Simulation summary

The Ta$_{Zr}$–Ge$_{Zr}$ complex in baddeleyite (zirconia) (charge 0, spin 1/2, about C1 symmetry, nucleus: O with 1 Ge at 1.84 Å and 2 Zr at 2.07 to 2.17 Å, 1.84 Å from the atom with the most spin) was studied in PBEsol on HSE06 geometries (remark: this charge is never the stable one), where its isotropic ¹⁷O hyperfine coupling a equals -46.1 MHz, its axial ¹⁷O hyperfine coupling b (A∥ = a + 2b) equals -13.2 MHz, its quadrupole coupling eQVzz/h of ¹⁷O equals -3.65 MHz and its net spin on the atom (in its Voronoi cell) equals 0.082 electrons.
The H$_{i}$–Al$_{Ti}$ complex in tetragonal strontium titanate (charge +1, spin 1/2, about C1 symmetry, nucleus: O with 1 Al at 1.89 Å, 1 Ti at 2.17 Å and 2 Sr at 2.67 to 2.81 Å, with the most spin) was studied in PBEsol on HSE06 geometries (remark: some of the distortion may be the host's own), where its isotropic ¹⁷O hyperfine coupling a equals -24.7 MHz, its axial ¹⁷O hyperfine coupling b (A∥ = a + 2b) equals -59.6 MHz, its quadrupole coupling eQVzz/h of ¹⁷O equals -6.18 MHz and its net spin on the atom (in its Voronoi cell) equals 0.396 electrons.